crystal & symmetry & method & formation enthalpy [eV atom⁻¹] \\
\hline
La2Pd4Al3Si & P-4m2, No. 115 & r2SCAN+SOC & -0.90 \\